First-principles data

GdRh4Cd (F-43m) by r2SCAN meta-GGA → 5d-projected electron count per Gd site in the occupied bands 2.3, band center ε_5d − EF of occupied Gd states -2.49 eV, 4f-projected electron count per Gd site in the occupied bands 7.1, band center ε_4f − EF of occupied Gd states -4.66 eV, 4d-projected electron count per Rh site in the occupied bands 8.3, band center ε_4d − EF of occupied Rh states -2.39 eV
V3AsTe3 (P63/m) by r2SCAN meta-GGA → ab-plane effective electron mass 11 m0, electron effective mass me* along the c direction 0.88 m0
Pr2CBr (P63/mmc) by r2SCAN meta-GGA → net non-4f magnetic moment 0.00 μB per formula unit
C2H12O4S (P21/c) by HSE06 hybrid DFT → calculated smallest direct gap 6.45 eV, calculated SOC-corrected band gap 6.38 eV
KCN (R3m) by r2SCAN meta-GGA → me* 1.00 m0
RbKV2O6 (C2/c) by r2SCAN meta-GGA → calculated electronic band gap 3.41 eV
Y4AlSeS2 (P2/m) by r2SCAN meta-GGA → imaginary part of the interband dielectric function at 3 eV 6.3, imaginary part of the interband dielectric function at 5 eV 5.4
Y3PtTe (P21/m) by r2SCAN+rVV10 → calculated electronic band gap 0.00 eV
LiPbWF8 (I-4) by r2SCAN+U → saturation magnetization 0.078 T
C18H14O4 (P-1) by r2SCAN+rVV10 → enthalpy of formation -0.20 eV/atom
MgFeCoP2 (I-4m2) by r2SCAN meta-GGA → CIE L* 73, a* 6, b* coordinate in CIELAB colour space 13, CIELAB chroma C* 15
CaUO2(SeO3)2 (P-1) by r2SCAN meta-GGA → mean atomic volume 15.4 A^3/atom